First-principles data

Crystal, System, Functional, Remark, Vacancy-hop activation energy relative to Ta self-diffusion (migration barrier difference minus binding energy) [eV]
Re on Ta's site in amorphous Ni50Ta50, mean over sites, DFT (r2SCAN), this method missed its lab check; a learned potential made the glass; only 2 sites gave a value; sites were chosen for an easy hop of the host's atom, 1.22